Ga4ZnP4S [No. 160] was studied in MACE-MPA-0 (machine-learned potential), where its atomic volume equals 21 Å³/atom. Cd2PbRb2Te4 [No. 12] was studied in r2SCAN+rVV10, where its atomic volume equals 36 Å³/atom. HfS2 [No. 29] was studied in PBEsol0, where its atomic volume equals 19 Å³/atom. Within HSE06+D3, GaSBr [No. 31] is found to have an atomic volume of 27 Å³/atom. AgMnCdAlO4 [I-4] was studied in hybrid DFT (HSE06), where its atomic volume equals 14 Å³/atom. CdHg2ZnTe4 [P-4m2] (+1% biaxial strain in the (110) plane) was studied in PET-OMat-S (machine-learned potential), where its atomic volume equals 35 Å³/atom. Within DFT (r2SCAN), HgCu2GeS2Te2 [No. 42] (biaxially strained by +0.8% in the (010) plane) is found to have an atomic volume of 24 Å³/atom. TiPd7 [I4/mmm] (-1.2% biaxial strain in the (100) plane) was studied in hybrid DFT (HSE06), where its atomic volume equals 15 Å³/atom.